According to r²SCAN, the (100) surface of Sr3Ag9S8 (space group No. 7) has a r2SCAN-calculated adsorption energy E_ads for COOH of -1.06 eV, a r2SCAN-calculated adsorption energy E_ads for HCOO of 0.10 eV and an E_ads(COOH) − E_ads(HCOO) (r2SCAN) of -1.160 eV.
At the r²SCAN level, the (0001) surface of Mn2Fe6N9H (space group No. 160) (slab: large) shows a r2SCAN-calculated adsorption energy E_ads for COOH of -1.49 eV.